Computed values

With Boltzmann equation in r2SCAN, we obtain for LaAcAl$_2$O$_6$ (space group Fm$\bar{3}$m) (temperature: 300) a r2SCAN BTE lattice thermal conductivity at room temperature, averaged over x, y and z of 9.02 W/(m·K), a minimum over directions of the r2SCAN lattice thermal conductivity (LTC) at room temperature of 9.00 W/(m·K), a κ$_{ph}$ anisotropy ratio (max/min, 300 K, r2SCAN-BTE) of 1.00, a mean relative spectral width of the phonon modes at room temperature from Boltzmann transport theory at the r²SCAN level of 2.20 % and a r2SCAN BTE coherent share of κ$_{lat}$ at room temperature of 7.00 %. With Boltzmann equation in r2SCAN+rVV10, we obtain for Cs$_2$Si$_2$Te$_2$Se$_3$ (space group P2$_1$3) (temperature: 300) a r2SCAN BTE lattice thermal conductivity at room temperature, averaged over x, y and z of 0.19 W/(m·K), a 300 K lattice thermal conductivity (LTC) in the lowest-κ direction from r2SCAN Boltzmann transport calculations of 0.19 W/(m·K), a κ$_{ph}$ anisotropy ratio (max/min, 300 K, r2SCAN-BTE) of 1.00 and a mean relative phonon linewidth at room temperature (dispersion-corrected r2SCAN) of 5.6 %. Calculations on HgZnSnTe$_4$ (space group I$\bar{4}$) (temperature: 300) with Boltzmann equation in r2SCAN+rVV10 yield a r2SCAN BTE lattice thermal conductivity at room temperature, averaged over x, y and z of 1.45 W/(m·K), a 300 K lattice thermal conductivity (LTC) in the lowest-κ direction from r2SCAN Boltzmann transport calculations of 1.44 W/(m·K), a κ$_{ph}$ anisotropy ratio (max/min, 300 K, r2SCAN-BTE) of 1.01, a mean relative spectral width of the phonon modes at room temperature from Boltzmann transport theory at the r²SCAN level of 1.69 % and a r2SCAN BTE coherent share of κ$_{lat}$ at room temperature of 2.94 %. Calculations on trimagnesium diantimonide (Mg$_3$Sb$_2$) (space group P$\bar{3}$m1) (temperature: 300) with Boltzmann equation in r2SCAN yield a r2SCAN BTE lattice thermal conductivity at room temperature, averaged over x, y and z of 1.36 W/(m·K), a 300 K lattice thermal conductivity (LTC) in the lowest-κ direction from r2SCAN Boltzmann transport calculations of 1.34 W/(m·K), a κ$_{ph}$ anisotropy ratio (max/min, 300 K, r2SCAN-BTE) of 1.05, a mean relative spectral width of the phonon modes at room temperature from Boltzmann transport theory at the r²SCAN level of 7.22 % and a r2SCAN BTE coherent share of κ$_{lat}$ at room temperature of 11.25 %. As measured, it has a thermal conductivity of 1.4 W/(m K) (300 K, lattice part, undoped p-type, approximate). With Boltzmann equation in r2SCAN+rVV10, we obtain for BaCaSi (space group F$\bar{4}$3m) (temperature: 300) a r2SCAN BTE lattice thermal conductivity at room temperature, averaged over x, y and z of 3.78 W/(m·K), a 300 K lattice thermal conductivity (LTC) in the lowest-κ direction from r2SCAN Boltzmann transport calculations of 3.78 W/(m·K), a κ$_{ph}$ anisotropy ratio (max/min, 300 K, r2SCAN-BTE) of 1.00, a mean relative phonon linewidth at room temperature (dispersion-corrected r2SCAN) of 4.7 % and a r2SCAN BTE coherent share of κ$_{lat}$ at room temperature of 3.23 %. With Boltzmann equation in r2SCAN+rVV10, we obtain for zincblende beryllia (temperature: 300, grain: 2) a r2SCAN BTE lattice thermal conductivity at room temperature, averaged over x, y and z of 470.51 W/(m·K), a 300 K lattice thermal conductivity (LTC) in the lowest-κ direction from r2SCAN Boltzmann transport calculations of 470.51 W/(m·K), a κ$_{ph}$ anisotropy ratio (max/min, 300 K, r2SCAN-BTE) of 1.00, a mean relative spectral width of the phonon modes at room temperature from Boltzmann transport theory at the r²SCAN level of 0.20 % and a r2SCAN BTE coherent share of κ$_{lat}$ at room temperature of 0.00 %. Measurements on BeO (P63mc) find a thermal conductivity of 2.5 W/(cm K) (approximate). With Boltzmann equation in r2SCAN, we obtain for Li$_3$Zr$_4$Ni$_4$In$_3$Pb (space group R3m) (temperature: 300) a r2SCAN BTE lattice thermal conductivity at room temperature, averaged over x, y and z of 5.91 W/(m·K), a 300 K lattice thermal conductivity (LTC) in the lowest-κ direction from r2SCAN Boltzmann transport calculations of 5.86 W/(m·K), a κ$_{ph}$ anisotropy ratio (max/min, 300 K, r2SCAN-BTE) of 1.03, a mean relative spectral width of the phonon modes at room temperature from Boltzmann transport theory at the r²SCAN level of 0.58 % and a r2SCAN BTE coherent share of κ$_{lat}$ at room temperature of 2.86 %. Calculations on Ag$_2$ZnSiTe$_4$ (space group I$\bar{4}$) (temperature: 300) with Boltzmann equation in r2SCAN+rVV10 yield a r2SCAN BTE lattice thermal conductivity at room temperature, averaged over x, y and z of 1.01 W/(m·K), a 300 K lattice thermal conductivity (LTC) in the lowest-κ direction from r2SCAN Boltzmann transport calculations of 0.94 W/(m·K), a κ$_{ph}$ anisotropy ratio (max/min, 300 K, r2SCAN-BTE) of 1.11, a mean relative spectral width of the phonon modes at room temperature from Boltzmann transport theory at the r²SCAN level of 3.90 % and a r2SCAN BTE coherent share of κ$_{lat}$ at room temperature of 9.16 %. Calculations on Se$_2$S (space group P2$_1$/c) (temperature: 300) with Boltzmann equation in r2SCAN+rVV10 (remark: relaxed again to a b axis 6% shorter than its try's) yield a r2SCAN BTE lattice thermal conductivity at room temperature, averaged over x, y and z of 1.00 W/(m·K), a mean relative spectral width of the phonon modes at room temperature from Boltzmann transport theory at the r²SCAN level of 3.85 % and a r2SCAN BTE coherent share of κ$_{lat}$ at room temperature of 11.51 %. Calculations on InGaSiSe$_2$ (space group P3m1) (temperature: 300) with Boltzmann equation in r2SCAN+rVV10 yield a r2SCAN BTE lattice thermal conductivity at room temperature, averaged over x, y and z of 11.03 W/(m·K), a 300 K lattice thermal conductivity (LTC) in the lowest-κ direction from r2SCAN Boltzmann transport calculations of 0.75 W/(m·K), a lattice thermal conductivity anisotropy κ$_{max}$/κ$_{min}$ at room temperature (dispersion-corrected r2SCAN) of 21.5, a mean relative phonon linewidth at room temperature (dispersion-corrected r2SCAN) of 0.8 % and a r2SCAN BTE coherent share of κ$_{lat}$ at room temperature of 0.53 %. Calculations on ordered PbSe$_{0.5}$S$_{0.5}$ (space group R$\bar{3}$m) (temperature: 300) with Boltzmann equation in r2SCAN+rVV10 yield a r2SCAN BTE lattice thermal conductivity at room temperature, averaged over x, y and z of 1.37 W/(m·K), a 300 K lattice thermal conductivity (LTC) in the lowest-κ direction from r2SCAN Boltzmann transport calculations of 1.34 W/(m·K), a κ$_{ph}$ anisotropy ratio (max/min, 300 K, r2SCAN-BTE) of 1.05, a mean relative spectral width of the phonon modes at room temperature from Boltzmann transport theory at the r²SCAN level of 7.63 % and a r2SCAN BTE coherent share of κ$_{lat}$ at room temperature of 17.67 %. Calculations on NaPbLaTe$_3$ (space group Imm2) (temperature: 300) with Boltzmann equation in r2SCAN+rVV10 yield a r2SCAN BTE lattice thermal conductivity at room temperature, averaged over x, y and z of 1.47 W/(m·K), a 300 K lattice thermal conductivity (LTC) in the lowest-κ direction from r2SCAN Boltzmann transport calculations of 0.88 W/(m·K), a κ$_{ph}$ anisotropy ratio (max/min, 300 K, r2SCAN-BTE) of 2.65, a mean relative spectral width of the phonon modes at room temperature from Boltzmann transport theory at the r²SCAN level of 4.06 % and a r2SCAN BTE coherent share of κ$_{lat}$ at room temperature of 7.96 %. With Boltzmann equation in r2SCAN, we obtain for GaRh3O6 (space group Pc) (temperature: 300) a r2SCAN BTE lattice thermal conductivity at room temperature, averaged over x, y and z of 27.12 W/(m·K), a 300 K lattice thermal conductivity (LTC) in the lowest-κ direction from r2SCAN Boltzmann transport calculations of 24.64 W/(m·K), a κ$_{ph}$ anisotropy ratio (max/min, 300 K, r2SCAN-BTE) of 1.19, a mean relative spectral width of the phonon modes at room temperature from Boltzmann transport theory at the r²SCAN level of 0.75 % and a r2SCAN BTE coherent share of κ$_{lat}$ at room temperature of 1.11 %. With Boltzmann equation in r2SCAN, we obtain for Be$_2$Ge$_3$O$_8$ (space group Pmn2$_1$) (temperature: 300) a r2SCAN BTE lattice thermal conductivity at room temperature, averaged over x, y and z of 17.73 W/(m·K), a minimum over directions of the r2SCAN lattice thermal conductivity (LTC) at room temperature of 9.61 W/(m·K), a κ$_L$,max/κ$_L$,min (r2SCAN, 300 K) of 2.9, a mean fractional phonon linewidth ⟨Γ/ω⟩ at room temperature from r²SCAN of 1.2 % and a r2SCAN BTE coherent share of κ$_{lat}$ at room temperature of 4.00 %. Calculations on Mg$_2$SnS$_4$ (space group Cmmm) (temperature: 300) with Boltzmann equation in r2SCAN+rVV10 yield a r2SCAN BTE lattice thermal conductivity at room temperature, averaged over x, y and z of 5.20 W/(m·K), a lattice thermal conductivity along the least conductive direction at room temperature (dispersion-corrected r2SCAN) of 3.83 W/(m·K), a lattice thermal conductivity anisotropy κ$_{max}$/κ$_{min}$ at room temperature (dispersion-corrected r2SCAN) of 2.1, a mean relative phonon linewidth at room temperature (dispersion-corrected r2SCAN) of 1.9 % and a r2SCAN BTE coherent share of κ$_{lat}$ at room temperature of 5.29 %. With Boltzmann equation in r2SCAN, we obtain for MnGe$_2$O$_5$ (space group Pnma) (temperature: 300) (remark: without scattering by spins) a r2SCAN BTE lattice thermal conductivity at room temperature, averaged over x, y and z of 4.60 W/(m·K), a minimum over directions of the r2SCAN lattice thermal conductivity (LTC) at room temperature of 1.96 W/(m·K) and a κ$_L$,max/κ$_L$,min (r2SCAN, 300 K) of 5. With Boltzmann equation in r2SCAN, we obtain for ordered Ta$_{0.25}$Nb$_{0.75}$BO$_4$ (space group P$\bar{4}$m2) (temperature: 300) a r2SCAN BTE lattice thermal conductivity at room temperature, averaged over x, y and z of 33.08 W/(m·K), a minimum over directions of the r2SCAN lattice thermal conductivity (LTC) at room temperature of 30.1 W/(m·K), a κ$_{ph}$ anisotropy ratio (max/min, 300 K, r2SCAN-BTE) of 1.30, a mean relative spectral width of the phonon modes at room temperature from Boltzmann transport theory at the r²SCAN level of 0.66 % and a r2SCAN BTE coherent share of κ$_{lat}$ at room temperature of 1.69 %. Calculations on BiSb3Te6 (space group R-3m) (temperature: 300) with Boltzmann equation in r2SCAN+rVV10 yield a r2SCAN BTE lattice thermal conductivity at room temperature, averaged over x, y and z of 1.29 W/(m·K), a 300 K lattice thermal conductivity (LTC) in the lowest-κ direction from r2SCAN Boltzmann transport calculations of 0.62 W/(m·K), a κ$_{ph}$ anisotropy ratio (max/min, 300 K, r2SCAN-BTE) of 2.64, a mean relative spectral width of the phonon modes at room temperature from Boltzmann transport theory at the r²SCAN level of 3.29 % and a r2SCAN BTE coherent share of κ$_{lat}$ at room temperature of 19.44 %. In experiments on it, the thermal conductivity is 1.4 W/(m K) (single crystal, 3.5e+19 carriers per cm³, in the basal plane, 300 K, p-type). With Boltzmann equation in r2SCAN, we obtain for NbBO4 (space group I41/amd) (temperature: 300) a r2SCAN BTE lattice thermal conductivity at room temperature, averaged over x, y and z of 38.46 W/(m·K), a minimum over directions of the r2SCAN lattice thermal conductivity (LTC) at room temperature of 34.6 W/(m·K), a κ$_{ph}$ anisotropy ratio (max/min, 300 K, r2SCAN-BTE) of 1.34, a mean relative spectral width of the phonon modes at room temperature from Boltzmann transport theory at the r²SCAN level of 0.65 % and a r2SCAN BTE coherent share of κ$_{lat}$ at room temperature of 1.21 %. With Boltzmann equation in r2SCAN+rVV10, we obtain for Y$_3$AlTe$_4$Se$_2$ (space group Cmc2$_1$) (temperature: 300) a r2SCAN BTE lattice thermal conductivity at room temperature, averaged over x, y and z of 2.30 W/(m·K), a 300 K lattice thermal conductivity (LTC) in the lowest-κ direction from r2SCAN Boltzmann transport calculations of 1.80 W/(m·K), a κ$_{ph}$ anisotropy ratio (max/min, 300 K, r2SCAN-BTE) of 1.49, a mean relative spectral width of the phonon modes at room temperature from Boltzmann transport theory at the r²SCAN level of 1.30 % and a r2SCAN BTE coherent share of κ$_{lat}$ at room temperature of 7.19 %. Calculations on ordered BeSn$_{0.5}$Si$_{0.5}$P$_2$ (space group P$\bar{4}$m2) (temperature: 300, grain: 20) with Boltzmann equation in r2SCAN yield a r2SCAN BTE lattice thermal conductivity at room temperature, averaged over x, y and z of 53.18 W/(m·K), a 300 K lattice thermal conductivity (LTC) in the lowest-κ direction from r2SCAN Boltzmann transport calculations of 23.61 W/(m·K), a κ$_{ph}$ anisotropy ratio (max/min, 300 K, r2SCAN-BTE) of 2.88, a mean relative spectral width of the phonon modes at room temperature from Boltzmann transport theory at the r²SCAN level of 0.30 %, a r2SCAN BTE coherent share of κ$_{lat}$ at room temperature of 0.13 % and an average lattice thermal conductivity at room temperature for a grain size of 20 nm (r2SCAN) of 8.98 W/(m·K). Calculations on Bi4CoRh3Te4 (space group R3) (temperature: 300) with Boltzmann equation in r2SCAN+rVV10 yield a r2SCAN BTE lattice thermal conductivity at room temperature, averaged over x, y and z of 9.80 W/(m·K), a 300 K lattice thermal conductivity (LTC) in the lowest-κ direction from r2SCAN Boltzmann transport calculations of 9.57 W/(m·K), a κ$_{ph}$ anisotropy ratio (max/min, 300 K, r2SCAN-BTE) of 1.07, a mean relative spectral width of the phonon modes at room temperature from Boltzmann transport theory at the r²SCAN level of 0.52 % and a r2SCAN BTE coherent share of κ$_{lat}$ at room temperature of 0.66 %. With Boltzmann equation in r2SCAN+rVV10, we obtain for beta-bismuth(I) iodide (space group C2/m) (temperature: 300) a r2SCAN BTE lattice thermal conductivity at room temperature, averaged over x, y and z of 0.94 W/(m·K), a 300 K lattice thermal conductivity (LTC) in the lowest-κ direction from r2SCAN Boltzmann transport calculations of 0.39 W/(m·K), a lattice thermal conductivity anisotropy κ$_{max}$/κ$_{min}$ at room temperature (dispersion-corrected r2SCAN) of 4.9, a mean relative phonon linewidth at room temperature (dispersion-corrected r2SCAN) of 2.7 % and a r2SCAN BTE coherent share of κ$_{lat}$ at room temperature of 5.00 %. With Boltzmann equation in r2SCAN, we obtain for ordered W$_{0.5}$Mo$_{0.5}$O$_3$ (space group Pc) (temperature: 300) a r2SCAN BTE lattice thermal conductivity at room temperature, averaged over x, y and z of 6.21 W/(m·K), a 300 K lattice thermal conductivity (LTC) in the lowest-κ direction from r2SCAN Boltzmann transport calculations of 4.83 W/(m·K), a κ$_{ph}$ anisotropy ratio (max/min, 300 K, r2SCAN-BTE) of 1.78, a mean relative spectral width of the phonon modes at room temperature from Boltzmann transport theory at the r²SCAN level of 1.78 % and a r2SCAN BTE coherent share of κ$_{lat}$ at room temperature of 7.51 %. With Boltzmann equation in r2SCAN, we obtain for norbergite-type Al$_3$BO$_6$ (temperature: 300, grain: 20) a r2SCAN BTE lattice thermal conductivity at room temperature, averaged over x, y and z of 15.08 W/(m·K), a 300 K lattice thermal conductivity (LTC) in the lowest-κ direction from r2SCAN Boltzmann transport calculations of 12.78 W/(m·K), a κ$_{ph}$ anisotropy ratio (max/min, 300 K, r2SCAN-BTE) of 1.42, a mean relative spectral width of the phonon modes at room temperature from Boltzmann transport theory at the r²SCAN level of 0.90 %, a r2SCAN BTE coherent share of κ$_{lat}$ at room temperature of 5.82 % and an average lattice thermal conductivity at room temperature for a grain size of 20 nm (r2SCAN) of 6.1 W/(m·K). Calculations on ZnGa$_3$ON$_3$ (space group R3m) (temperature: 300, grain: 20) with Boltzmann equation in r2SCAN yield a r2SCAN BTE lattice thermal conductivity at room temperature, averaged over x, y and z of 59.24 W/(m·K), a 300 K lattice thermal conductivity (LTC) in the lowest-κ direction from r2SCAN Boltzmann transport calculations of 46.43 W/(m·K), a κ$_{ph}$ anisotropy ratio (max/min, 300 K, r2SCAN-BTE) of 1.41, a mean relative spectral width of the phonon modes at room temperature from Boltzmann transport theory at the r²SCAN level of 0.55 %, a r2SCAN BTE coherent share of κ$_{lat}$ at room temperature of 1.29 % and an average lattice thermal conductivity at room temperature for a grain size of 20 nm (r2SCAN) of 11.3 W/(m·K). With Boltzmann equation in r2SCAN, we obtain for Ag$_5$Mn$_4$Ga$_5$CrTe$_{15}$ (space group Cm) (temperature: 300) (remark: without scattering by electrons or spins) a r2SCAN BTE lattice thermal conductivity at room temperature, averaged over x, y and z of 1.26 W/(m·K), a 300 K lattice thermal conductivity (LTC) in the lowest-κ direction from r2SCAN Boltzmann transport calculations of 1.22 W/(m·K) and a κ$_{ph}$ anisotropy ratio (max/min, 300 K, r2SCAN-BTE) of 1.06. Calculations on lanthanum scandium gallium garnet (La$_3$Sc$_2$Ga$_3$O$_{12}$) (space group Ia$\bar{3}$d) (temperature: 300) with Boltzmann equation in r2SCAN yield a r2SCAN BTE lattice thermal conductivity at room temperature, averaged over x, y and z of 6.80 W/(m·K), a minimum over directions of the r2SCAN lattice thermal conductivity (LTC) at room temperature of 6.80 W/(m·K), a κ$_{ph}$ anisotropy ratio (max/min, 300 K, r2SCAN-BTE) of 1.00, a mean relative spectral width of the phonon modes at room temperature from Boltzmann transport theory at the r²SCAN level of 1.49 % and a r2SCAN BTE coherent share of κ$_{lat}$ at room temperature of 11.37 %. Calculations on ordered Hg$_{0.5}$Zn$_{0.5}$Te (space group I$\bar{4}$2d) (temperature: 300) with Boltzmann equation in r2SCAN yield a r2SCAN BTE lattice thermal conductivity at room temperature, averaged over x, y and z of 1.09 W/(m·K), a 300 K lattice thermal conductivity (LTC) in the lowest-κ direction from r2SCAN Boltzmann transport calculations of 1.08 W/(m·K), a κ$_{ph}$ anisotropy ratio (max/min, 300 K, r2SCAN-BTE) of 1.04, a mean relative spectral width of the phonon modes at room temperature from Boltzmann transport theory at the r²SCAN level of 4.00 % and a r2SCAN BTE coherent share of κ$_{lat}$ at room temperature of 8.00 %. Calculations on Sc$_2$Ga$_3$HO$_6$F (space group P2/m) (temperature: 300) with Boltzmann equation in r2SCAN yield a r2SCAN BTE lattice thermal conductivity at room temperature, averaged over x, y and z of 10.62 W/(m·K), a 300 K lattice thermal conductivity (LTC) in the lowest-κ direction from r2SCAN Boltzmann transport calculations of 3.50 W/(m·K), a κ$_{ph}$ anisotropy ratio (max/min, 300 K, r2SCAN-BTE) of 5.80, a mean relative spectral width of the phonon modes at room temperature from Boltzmann transport theory at the r²SCAN level of 1.42 % and a r2SCAN BTE coherent share of κ$_{lat}$ at room temperature of 3.11 %. Calculations on MgAs$_2$O$_6$ (space group P$\bar{3}$1m) (temperature: 300) with Boltzmann equation in r2SCAN yield a r2SCAN BTE lattice thermal conductivity at room temperature, averaged over x, y and z of 19.72 W/(m·K), a 300 K lattice thermal conductivity (LTC) in the lowest-κ direction from r2SCAN Boltzmann transport calculations of 9.36 W/(m·K), a κ$_{ph}$ anisotropy ratio (max/min, 300 K, r2SCAN-BTE) of 2.66, a mean relative spectral width of the phonon modes at room temperature from Boltzmann transport theory at the r²SCAN level of 0.89 % and a r2SCAN BTE coherent share of κ$_{lat}$ at room temperature of 1.43 %. Calculations on aluminium antimonate (AlSbO$_4$) (space group Cmmm) (temperature: 300) with Boltzmann equation in r2SCAN yield a r2SCAN BTE lattice thermal conductivity at room temperature, averaged over x, y and z of 43.92 W/(m·K), a 300 K lattice thermal conductivity (LTC) in the lowest-κ direction from r2SCAN Boltzmann transport calculations of 27.70 W/(m·K), a κ$_{ph}$ anisotropy ratio (max/min, 300 K, r2SCAN-BTE) of 2.11, a mean relative spectral width of the phonon modes at room temperature from Boltzmann transport theory at the r²SCAN level of 0.76 % and a r2SCAN BTE coherent share of κ$_{lat}$ at room temperature of 0.62 %.